V_O with added N near the a-SiO₂/a-InGaZnO₄ interface, 0.8 Å into the amorphous InGaZnO4 from interface 1 | DFT-r2SCAN (remark: one site in one model; a lower structure may be missing; includes a wider rearrangement of the stack; not checked against measurements) | binding energy (positive if bound) relative to a free N atom (charge +2 before and after) 2.68 eV
unsupported 5-cation-layer (111) slab cleaved from ferroelectric o-Hf₀.₅Zr₀.₅O₂ (Pca21), polar axis c, Hf and Zr in alternate planes, with 2 H2O taken up on each face and 1 × (H⁺ taken off on the positive face and H⁺ added on the negative face) per 45 Å² cell | r2SCAN+rVV10 (remark: not checked against measurements) | spacing between cation layers 1 and 2 (counted from the polarization's positive face) 2.951 Å | spacing between cation layers 2 and 3 (counted from the polarization's positive face) 2.941 Å | spacing between cation layers 3 and 4 (counted from the polarization's positive face) 2.949 Å | spacing between cation layers 4 and 5 (counted from the polarization's positive face) 2.963 Å
hydroxylated low-cristobalite SiO₂(101) with 4.9 non-geminal silanols per nm², etch step (*O)3Si(OH) + HF(g) → (*O)3SiF + H2O(g) (HF replacing OH, with a neighbouring group of the surface as the proton's relay), 1.63 nm² cell | r2SCAN+rVV10 | Si-F distance at the transition state (a bond that the reaction forms) 1.78 Å | O-H distance at the transition state (a bond that the reaction forms, shorter of two) 1.00 Å | O-H distance at the transition state (a bond that the reaction forms, longer of two) 1.69 Å | F-H distance at the transition state (a bond that the reaction breaks) 1.72 Å | O-H distance at the transition state (a bond that the reaction breaks) 1.04 Å | Si-O distance at the transition state (a bond that the reaction breaks) 1.72 Å
hydroxylated m-ZrO₂(1̄11) (4.5 bridging OH nm⁻²) after exchange of 0.8 OH nm⁻² for F, 1.33 nm² cell | HSE06//r2SCAN+rVV10 | highest occupied level of the slab's upper half (relative to vacuum) -7.49 eV | lowest unoccupied level of the slab's upper half (relative to vacuum) -2.04 eV
fluorine-covered rutile SnO₂(110) carrying 4.7 terminally bound and 4.7 bridge-bonded F per nm², onto which 6.2 HF per nm² have been adsorbed, 1.29 nm² cell | r2SCAN+rVV10 (remark: a rebuilt layer, which a real surface needn't reach; sensitive to the slab's thickness) | mean Bader charge (added H bonded to 1 O) 0.68 e | mean H-O bond length (added H bonded to 1 O) 0.995 Å
free-standing (100) film of 4 cation layers cut from body-centred tetragonal (P42/mnm) AlN, indexed on a 5.3 × 5.3 × 3.1 Å cell, bare | HSE06 on r2SCAN+rVV10 geometries (remark: not checked against measurements; the k-mesh can miss a band edge) | electron affinity (from the bulk band edge, mean of both faces) 1.38 eV
clean Ru(0001) surface, reaction Ru(EtCp)(dmpd) → C14H19Ru* + H* (by C-H scission; Ru(EtCp)(dmpd) = (2,4-dimethylpentadienyl)(ethylcyclopentadienyl)ruthenium) at a full inhibitor layer of bis(dimethylamino)dimethylsilane (bound by SiMe2(NMe2)2 → SiC6H17N2* + ½ H2; 1.9 per nm²), less one molecule per cell,, 1.57 nm² cell, gas at 10 Pa | transition-state theory on rev-vdW-DF2//r2SCAN+rVV10 (remark: not checked against measurements; an unconfirmed saddle; assumes that the H is carried off; with estimated vibrations) | log10 of the net rate per site in s⁻¹, ignoring competing reactions (150 °C) 4.2 | log10 of the net rate per site in s⁻¹, ignoring competing reactions (250 °C) 4.1 | log10 of the net rate per site in s⁻¹, ignoring competing reactions (350 °C) 4.0
GaN (P63mc) with Si on 2.78% of the N sites (1.2×10²¹ cm⁻³), periodic array of neutral dopants, at the undoped r2SCAN lattice, site symmetry 3m | DFT-r2SCAN (remark: not checked against measurements) | mean nearest-neighbor distance of Si 2.217 Å | shortest nearest-neighbor distance of Si 2.204 Å | longest nearest-neighbor distance of Si 2.221 Å | displacement of Si from the lattice site 0.07 Å | magnetic moment per dopant 0.87 μB | mean nearest-neighbor distance of the replaced atom in the undoped host 1.948 Å
reaction Ta(N(CH3)2)3(NH3)* → Ta(N(CH3)2)3* + NH3* on N-terminated ε-TaN(10-11) | harmonic transition-state theory on RPBE//rev-vdW-DF2 | log10 of the forward rate constant in s⁻¹ (200 °C) 11.1 | log10 of the forward rate constant in s⁻¹ (300 °C) 11.6 | log10 of the forward rate constant in s⁻¹ (400 °C) 12.0 | log10 of the backward rate constant in s⁻¹ (300 °C, per site at unit coverages) -1.7
amorphous In-Zn-O with In:Zn = 5:1, In atom (with a share of the trapped electrons; neighbours O at 2.16, 2.22, 2.26, 2.26 and 2.34 Å; nearest metal Zn at 3.12 Å; 5.85 Å from the defect) at interstitial H (charge -1; as a hydroxyl; nearest metals In at 2.6 Å, In at 2.7 Å, In at 2.8 Å, In at 2.9 Å and In at 2.9 Å) | LAK on r2SCAN geometries (remark: such values missed their lab check, which had only other elements; a learned potential made the glass; it may ionize in a larger cell; metals trap two of the electrons, and in HSE06 such forms are almost never as stable as charge +1; includes a lasting rearrangement of the glass) | quadrupole coupling C_Q of ¹¹⁵In -122 MHz | field-gradient asymmetry η 0.51
vacant O site near the interface of the HfO₂/SiO₂ stack on the (110) face of Si, 1.2 Å into the amorphous SiO2 from interface 1, the upper (110) face of Si against SiO2, total charge 0, reaction: Si-Si + H2 → Si-H + H-Si | HISS (remark: one path at one site in one model; not checked against measurements) | forward barrier 1.45 eV | reverse barrier 2.95 eV | reaction energy (final less initial state) -1.50 eV
anatase TiO₂ with 1 O replaced by S in a supercell of 8 formula units, stress-free | HSE06 on r2SCAN+rVV10 geometries (remark: the same calculation in r2SCAN+rVV10 missed its lab check; these methods wrongly put other TiO2 phases below rutile) | energy relative to the rutile phase -67.7 meV per formula unit